DFT results

CaZnSiGeN4 (I-4) (+2% biaxial strain in the (001) plane) was studied in r²SCAN50, where its calculated Eg equals 6.43 eV.

In2Pb (Fm-3m) was studied in PET-MAD-S 1.6 (machine-learned potential), where its volume equals 33.0 Å^3/atom.

Within HSE06+D3(BJ), Hf3Sn2Se7Te3 (P3m1) (remark: doubtful: it includes the strain energy of another functional's geometry) is found to have a heat of formation of -0.93 eV per atom.

Ni8AuCuSn2 (P3m1) was studied in LDA, where its near-Fermi-level density of states (DOS, window half-width ≈ 0.4 eV) equals 1.006 states/eV per atom.

As2CuSb (I-42d) (+3% (001) biaxial strain) was studied in PBEsol, where its volume equals 24.5 Å^3/atom.

BaHgKSb (F-43m) was studied in TASK, where its median photon energy of the optical transitions equals 2.803 eV.

Ba6CuMg (I4/mmm) was studied in PET-OMat-S (machine-learned potential) (remark: without LO-TO splitting), where its highest phonon wavenumber at q = 0 (without LO–TO splitting) equals 163 1/cm.

Within PBEsol+D3, FGeSr (R-3m) is found to have a heat of formation of -2.38 eV per atom.

Ag2AuRbSe2 (C2/m) was studied in PBEsol, where its volume equals 29.2 Å^3/atom.

Within rSCAN, KPb3 (R-3m) is found to have a calculated Eg of 0.00 eV.

HfMo2N2V (Amm2) was studied in SCAN+rVV10 (remark: doubtful: it includes the strain energy of another functional's geometry), where its heat of formation equals -0.77 eV per atom.

Within LDA, Mo2NiSi2 (C2/m) is found to have a near-Fermi-level density of states (DOS, window half-width ≈ 0.2 eV) of 0.491 states/eV per atom.

CuSbSeTe (R-3m) was studied in B3LYP, where its calculated Eg equals 1.26 eV.

Within SevenNet-l3i5 (machine-learned potential), ScMn2P2 (I4/mmm) (remark: doubtful: it relaxed to a cell whose proportions differ from the given one's by over 8%) is found to have a lowest optical-branch frequency at the BZ center (negative for an imaginary mode) of 146.1 1/cm.

Within PET-OMAD-S (machine-learned potential), GeIn2Te4 (R-3m) (remark: doubtful: it includes the strain energy of another functional's geometry) is found to have a heat of formation of -0.20 eV per atom.

Within MACE-MPA-0+D3(BJ) (machine-learned potential), Na3Te4V (R3m) (at a pressure of 1.5 GPa) is found to have a volume of 27.1 Å^3/atom.

Fe5Ge (P-3m1) (+0.5% biaxial strain in the (11-20) plane) was studied in r2SCAN, where its near-Fermi-level density of states (DOS, window half-width ≈ 0.2 eV) equals 0.635 states/eV per atom, its near-EF spin polarization equals -41.91 % and its maximum spin magnetic moment on a single atom equals 2.622 μB.

Sn2Pb2SSe3 (P3m1) (at 3 GPa) was studied in TASK, where its electron effective mass equals 0.20 m_0.

Within LDA, Cs2Te5 (C2/m) is found to have a heat of formation of -0.57 eV per atom.

MoN4WZn2 (P-6m2) was studied in rSCAN, where its calculated minimum direct energy gap equals 1.699 eV.

Within BEEF-vdW, PtSe8Sn2Zr (P2/m) (at a pressure of 2 GPa) is found to have a volume of 25.3 Å^3/atom.

Within PET-OMat-S (machine-learned potential), YMn2SnSi (I4mm) (+2% uniaxial strain along [110]) is found to have a volume of 18.3 Å^3/atom.

AuBiSn (Cm) (keeping the InSnBi lattice) was studied in HSE06 (remark: doubtful: a control may not isolate what it is meant to, or may not be quite as described), where its near-Fermi-level density of states (DOS, window half-width ≈ 0.2 eV) equals 0.404 states/eV per atom and its ⟨vF⟩ equals 10.07 10⁵ m/s.

Within r2SCAN, MoSe2Te2Ti (P3m1) (+1.6% (0001) biaxial strain) (remark: doubtful: the average over energy may be far from the value at the Fermi level itself, and can even change the other way) is found to have a near-Fermi-level density of states (DOS, window half-width ≈ 0.2 eV) of 0.283 states/eV per atom.

AsN7Pt4 (R3) was studied in PBEsol, where its electron effective mass equals 0.29 m_0.

Y4ZnPdAu2Al8 (Cm) was studied in PBEsol, where its volume equals 18.8 Å^3/atom.

Fe3GeSn2 (P6/mmm) (moments aligned in the same direction) was studied in LDA, where its calculated Eg equals 0.00 eV.

Na2Nb2Se3Te (P3m1) was studied in WC, where its electron effective mass equals 0.52 m_0.

Within r2SCAN, GaIn4Mg4 (Cm) is found to have a heat of formation of -0.07 eV per atom.

Mo3O8Ta (R-3) (keeping the TaRu3O8 lattice) was studied in HSE06, where its calculated Eg equals 0.00 eV.

La2O9ScY3 (P3m1) was studied in SevenNet-0+D3(BJ) (machine-learned potential), where its elastic constant C11 equals 151.2 GPa, its elastic constant C12 equals 194.8 GPa, its elastic constant C13 equals 95.11 GPa, its elastic constant C33 equals 147.5 GPa and its elastic constant C44 equals 51.54 GPa.

Within HSE12s, Sr2CaGa2As4 (C2/m) is found to have a calculated Eg of 0.38 eV.